nickel diarsenide (NiAs2) (No. 15)
functional: DFT (LDA)
minimum distance from Ni to any other atom: 2.263 Å

NiFe (No. 12)
functional: DFT-PBE
minimum distance from Ni to any other atom: 2.509 Å